CsScBr₂Cl in P4/mmm, no. 123 by PBE (remark: doubtful: the cell and its end members may not have kept one structure) -> ΔH_mix relative to CsScBr₃ (Pm3̄m) and CsScCl₃ (Pm3̄m) 3.944 meV per atom
CsScBrCl₂ in P4/mmm, no. 123 by PBEsol (remark: doubtful: the cell and its end members may not have kept one structure) -> ΔH_mix relative to CsScBr₃ (Pm3̄m) and CsScCl₃ (Pm3̄m) 6.403 meV per atom